DFT results

Within a mean-field microkinetic model on rev-vdW-DF2 (worse than guessing on published processes), thermal ALD of Rh on Rh(111) from Rh(EtCp)(cod), then chd (doses: 10 Pa for 2 s then 100 Pa for 10 s, with 5 s purges, chd: 1,3-cyclohexadiene, cod: 1,5-cyclooctadiene) (remark: this model missed its lab check; the model has no sink for the precursor's carbon, so any that stays limits growth; no growth of Rh, with solid C favoured; that may be false, as this functional puts deposition too far uphill) is found to have a net growth per cycle (GPC) of Rh at 100 °C of 0.00 atoms/nm², a net growth per cycle (GPC) of Rh at 200 °C of 0.00 atoms/nm², a net growth per cycle (GPC) of Rh at 300 °C of 0.00 atoms/nm² and a net growth per cycle (GPC) of Rh at 400 °C of 0.011 atoms/nm².